crystal	symmetry	case	functional	result
Ge2PBr	-	neutral P-on-Br antisite in a sheet, under +2% of biaxial strain in its plane, 32-atom cell	GGA-PBEsol	height between the outermost atoms 8.377 Å; mean outward shift of the defect site's first shell of neighbours -0.417 Å; largest shift of a host atom 0.451 Å
Sn2SiGeO8	Pmmm	-	PBEsol+D3(BJ)	mean electron effective mass 0.19 electron masses
Cd2SnO4	Pbam	neutral O interstitial, 28-atom cell	GGA-PBEsol	largest shift of a host atom 0.711 Å
BAlSb2	R3m	Zn substituting for B, 1 in 7	GGA-PBE	lattice constant a 4.064 Å; lattice constant c 20.66 Å; mean distance from the doped site to its 4 nearest neighbours 2.656 Å; change in volume per atom 1.985 %